{"formula": "TiWRh6", "sg": "P-6m2, #187", "xc": "r2SCAN", "electrons per atom (filled shells, Ti 3d)": 2.8, "band centre from the Fermi level (filled shells, Ti 3d) [eV]": -2.32, "electrons per atom (filled shells, W 5d)": 4.7, "band centre from the Fermi level (filled shells, W 5d) [eV]": -3.31, "electrons per atom (filled shells, Rh 4d)": 8.2, "band centre from the Fermi level (filled shells, Rh 4d) [eV]": -3.15}
{"formula": "Sc4SbTe3", "sg": "Cmmm, #65", "xc": "r²SCAN+rVV10", "electrons per atom (filled shells, Te 5s)": 1.7, "band centre from the Fermi level (filled shells, Te 5s) [eV]": -12.86, "electrons per atom (filled shells, Te 5p)": 4.7, "band centre from the Fermi level (filled shells, Te 5p) [eV]": -4.53}
{"formula": "C20H18F8I2N4O2", "sg": "P-1, #2", "xc": "r²SCAN+rVV10", "electrons per atom (filled shells, N 2p)": 3.7, "band centre from the valence band top (filled shells, N 2p) [eV]": -4.23, "electrons per atom (filled shells, I 5p)": 4.9, "band centre from the valence band top (filled shells, I 5p) [eV]": -1.09, "electrons per atom (filled shells, F 2p)": 5.2, "band centre from the valence band top (filled shells, F 2p) [eV]": -6.15}
{"formula": "La2Ir", "sg": "Pnma, #62", "xc": "r2SCAN", "electrons per atom (filled shells, La 5d)": 2.2, "band centre from the Fermi level (filled shells, La 5d) [eV]": -2.09, "electrons per atom (filled shells, La 4f)": 0.2, "band centre from the Fermi level (filled shells, La 4f) [eV]": -2.19, "electrons per atom (filled shells, Ir 5d)": 7.9, "band centre from the Fermi level (filled shells, Ir 5d) [eV]": -2.70}
{"formula": "C5H6ClN3", "sg": "P21/c, #14", "xc": "r²SCAN+rVV10", "electrons per atom (filled shells, C 2p)": 2.6, "band centre from the valence band top (filled shells, C 2p) [eV]": -5.55, "electrons per atom (filled shells, H 1s)": 0.7, "band centre from the valence band top (filled shells, H 1s) [eV]": -5.90, "electrons per atom (filled shells, N 2p)": 3.6, "band centre from the valence band top (filled shells, N 2p) [eV]": -4.28}
{"formula": "MnSiON", "sg": "Pca21, #29", "xc": "r2SCAN", "electrons per atom (filled shells, Mn 3d)": 5.2, "band centre from the Fermi level (filled shells, Mn 3d) [eV]": -3.58, "electrons per atom (filled shells, Si 3p)": 1.5, "band centre from the Fermi level (filled shells, Si 3p) [eV]": -5.16, "electrons per atom (filled shells, O 2p)": 5.1, "band centre from the Fermi level (filled shells, O 2p) [eV]": -6.33}
{"formula": "Na6MnS4", "sg": "P63mc, #186", "xc": "r2SCAN", "electrons per atom (filled shells, Mn 3d)": 5.4, "band centre from the valence band top (filled shells, Mn 3d) [eV]": -2.17, "electrons per atom (filled shells, S 3p)": 5.3, "band centre from the valence band top (filled shells, S 3p) [eV]": -1.93}
{"formula": "RbV2SbO8", "sg": "C2/m, #12", "xc": "r2SCAN", "electrons per atom (filled shells, Rb 4p)": 6.0, "band centre from the valence band top (filled shells, Rb 4p) [eV]": -7.82, "electrons per atom (filled shells, V 3d)": 2.9, "band centre from the valence band top (filled shells, V 3d) [eV]": -2.85, "electrons per atom (filled shells, Sb 5s)": 0.6, "band centre from the valence band top (filled shells, Sb 5s) [eV]": -7.89}
{"formula": "Ca4Pd2N", "sg": "I4/mmm, #139", "xc": "r2SCAN", "electrons per atom (filled shells, Pd 4d)": 9.8, "band centre from the Fermi level (filled shells, Pd 4d) [eV]": -2.59, "electrons per atom (filled shells, N 2p)": 4.9, "band centre from the Fermi level (filled shells, N 2p) [eV]": -2.11}
{"formula": "YbNiB4", "sg": "Pbam", "xc": "r2SCAN", "electrons per atom (filled shells, B 2p)": 2.5, "band centre from the Fermi level (filled shells, B 2p) [eV]": -4.59}
{"formula": "HfZrNb2Ge2", "sg": "I4mm", "xc": "r2SCAN", "electrons per atom (filled shells, Hf 5d)": 3.0, "band centre from the Fermi level (filled shells, Hf 5d) [eV]": -2.01, "electrons per atom (filled shells, Zr 4d)": 3.1, "band centre from the Fermi level (filled shells, Zr 4d) [eV]": -1.90, "electrons per atom (filled shells, Nb 4d)": 4.3, "band centre from the Fermi level (filled shells, Nb 4d) [eV]": -2.11}
{"formula": "KInMo2O8", "sg": "Pnma, #62", "xc": "r2SCAN", "electrons per atom (filled shells, Mo 4d)": 3.4, "band centre from the valence band top (filled shells, Mo 4d) [eV]": -3.42, "electrons per atom (filled shells, O 2p)": 4.8, "band centre from the valence band top (filled shells, O 2p) [eV]": -1.75}
{"formula": "Ni5Ga2Ge", "sg": "I4/mmm", "xc": "r2SCAN", "electrons per atom (filled shells, Ni 3d)": 8.9, "band centre from the Fermi level (filled shells, Ni 3d) [eV]": -2.06, "electrons per atom (filled shells, Ga 4s)": 1.0, "band centre from the Fermi level (filled shells, Ga 4s) [eV]": -8.03, "electrons per atom (filled shells, Ga 4p)": 2.5, "band centre from the Fermi level (filled shells, Ga 4p) [eV]": -4.94}
{"formula": "Gd2Sc2Ge2C", "sg": "I4/mmm, #139", "xc": "r2SCAN", "electrons per atom (filled shells, Ge 4p)": 3.3, "band centre from the Fermi level (filled shells, Ge 4p) [eV]": -2.05, "electrons per atom (filled shells, C 2p)": 3.4, "band centre from the Fermi level (filled shells, C 2p) [eV]": -2.59}
{"formula": "NaAc2OsO6", "sg": "P21/c, #14", "xc": "r2SCAN", "electrons per atom (filled shells, Ac 6d)": 1.0, "band centre from the valence band top (filled shells, Ac 6d) [eV]": -3.82, "electrons per atom (filled shells, Ac 5f)": 0.4, "band centre from the valence band top (filled shells, Ac 5f) [eV]": -3.34, "electrons per atom (filled shells, Os 5d)": 5.2, "band centre from the valence band top (filled shells, Os 5d) [eV]": -4.30}
{"formula": "VF4", "sg": "Cmmm, #65", "xc": "r²SCAN+U+rVV10", "electrons per atom (filled shells, V 3d)": 2.7, "band centre from the valence band top (filled shells, V 3d) [eV]": -3.51, "electrons per atom (filled shells, F 2p)": 5.5, "band centre from the valence band top (filled shells, F 2p) [eV]": -3.62}
{"formula": "C12H20O2", "sg": "P21, #4", "xc": "r²SCAN+rVV10", "electrons per atom (filled shells, C 2p)": 3.0, "band centre from the valence band top (filled shells, C 2p) [eV]": -4.34, "electrons per atom (filled shells, H 1s)": 0.7, "band centre from the valence band top (filled shells, H 1s) [eV]": -4.86, "electrons per atom (filled shells, O 2p)": 4.7, "band centre from the valence band top (filled shells, O 2p) [eV]": -3.65}
{"formula": "BiMgO2F", "sg": "P4mm, #99", "xc": "r2SCAN", "electrons per atom (filled shells, Bi 6s)": 1.7, "band centre from the valence band top (filled shells, Bi 6s) [eV]": -7.72, "electrons per atom (filled shells, Bi 6p)": 1.4, "band centre from the valence band top (filled shells, Bi 6p) [eV]": -2.83, "electrons per atom (filled shells, O 2p)": 5.2, "band centre from the valence band top (filled shells, O 2p) [eV]": -1.82}
{"formula": "ordered Hf0.5Ti0.5Ga", "sg": "I41md, #109", "xc": "r2SCAN", "electrons per atom (filled shells, Ga 4p)": 2.5, "band centre from the Fermi level (filled shells, Ga 4p) [eV]": -2.73}
{"formula": "AgCrPuO6", "sg": "P-31c", "xc": "r²SCAN+U", "electrons per atom (filled shells, Ag 4d)": 9.5, "band centre from the Fermi level (filled shells, Ag 4d) [eV]": -2.67, "electrons per atom (filled shells, Cr 3d)": 4.0, "band centre from the Fermi level (filled shells, Cr 3d) [eV]": -3.09, "electrons per atom (filled shells, Pu 6d)": 1.6, "band centre from the Fermi level (filled shells, Pu 6d) [eV]": -4.86}
{"formula": "MgHF3", "sg": "P21/m", "xc": "r²SCAN+rVV10", "electrons per atom (filled shells, H 1s)": 0.3, "band centre from the valence band top (filled shells, H 1s) [eV]": -5.55, "electrons per atom (filled shells, F 2p)": 5.8, "band centre from the valence band top (filled shells, F 2p) [eV]": -1.60}
{"formula": "SrYAu2Ga4", "sg": "Amm2, #38", "xc": "r2SCAN", "electrons per atom (filled shells, Ga 4p)": 2.4, "band centre from the Fermi level (filled shells, Ga 4p) [eV]": -3.11}
{"formula": "ZrRhZnIn", "sg": "F-43m, #216", "xc": "r2SCAN", "electrons per atom (filled shells, Zr 4d)": 3.3, "band centre from the Fermi level (filled shells, Zr 4d) [eV]": -2.12, "electrons per atom (filled shells, Rh 4d)": 8.4, "band centre from the Fermi level (filled shells, Rh 4d) [eV]": -2.36, "electrons per atom (filled shells, Zn 3d)": 9.9, "band centre from the Fermi level (filled shells, Zn 3d) [eV]": -7.70}
{"formula": "ZrSnO3", "sg": "R-3, #148", "xc": "r²SCAN+rVV10", "electrons per atom (filled shells, O 2p)": 4.9, "band centre from the valence band top (filled shells, O 2p) [eV]": -3.82}